hexagonal PtSrAs (P63/mmc); LDA; volume per atom 22.5 Å³/atom
tetragonal ordered Sr0.8Ba0.2Te (I4/mmm); optB88-vdW; CBM effective mass 0.37 m₀
wurtz-stannite Cu2MgSiSe4, under uniaxial strain of +2.4% in the [010] direction, other dimensions fixed; PBEsol (remark: doubtful); ε_∞ (isotropic average) 8.489; static refractive index n(0) averaged over directions 2.913
monoclinic GaBrI2 (Cm); LDA (remark: without LO-TO splitting); top zone-centre optical mode 292 cm-1